Calculations on an O atom (bonded to 2 Si at 1.67 to 1.68 Å with an angle of 139°; 1.7 Å from the defect's centre; at the interface) at a Si dangling bond (backed by two Si and one O) (charge 0; spin moment 1 μB; 0.7 Å into the Si from the interface) in a stack of HfSiO4 on Si(001) with PBEsol ΔSCF on HSE06 geometries (remark: atoms' shifts narrowly missed their lab check; one small model of the interface) yield an O 1s binding-energy shift excluding final-state screening, vs. the same atom with no defect of 0.05 eV and a contribution of final-state screening to the oxygen 1s XPS shift compared with the same atom without the defect of -0.14 eV.

Calculations on an O atom (in C5CrO5; bonded to C; O-C 1.14 Å; one of 2 alike) of the adsorbed product of the step Cr(CO)6 → Cr(CO)5* + CO on hydroxylated monoclinic HfO2(-111), with 2.3 terminal OH and 2.3 bridging OH per nm² (coverage 0.76 per nm²) with r2SCAN ΔSCF on r2SCAN+rVV10 geometries (remark: not checked against measurements; the product may have lower forms) yield an O 1s BE shift, initial-state part (reference: O bonded to C in gas-phase Cr(CO)₆) of -0.06 eV.